First-principles data

[HSE06 on r2SCAN geometries] amorphous InGaZnO4 of low density (4.75 g/cm³), O atom (bonded to 2 In and 1 Zn at 1.84 to 2.05 Å), defect-free, quenched sample 1 (remark: such values missed their lab check; a learned potential made the glass): quadrupole coupling C_Q of ¹⁷O = 4.26 MHz